## an O vacancy near the interface of amorphous Y2O3 on amorphous SiO2, 0.2 Å into the amorphous SiO2 from interface 1, at a site bonded to 2 Si + 1 Y
DFT-HSE06 results
remark: one site in one model; a metastable level; not converged with the cell's size; this method missed its lab check
transition level above valence band of amorphous Y2O3 (+2/+1): 2.12 eV
transition level below conduction band of amorphous Y2O3 (+2/+1): 3.03 eV
transition level above valence band of amorphous SiO2 (+2/+1): 3.54 eV
transition level below conduction band of amorphous SiO2 (+2/+1): 3.94 eV

## aqueous cleavage of the B-O bond of B(OH)2-OPO(OH)2 (a cluster model of borophosphosilicate glass) by H3PO4, explicit solvation by 3 further H2O, 1 mol dm⁻³ etchant, by an associative mechanism
r2SCAN-D4/SMD//B3LYP-D4 results
remark: this method missed its lab check; the change with temperature is unreliable; a lower path may exist
log10 of the Eyring rate per bond in s⁻¹ (80 °C, 1 mol/L of etchant): 9.7
log10 of the Eyring rate per bond in s⁻¹ (160 °C, 1 mol/L of etchant): 8.7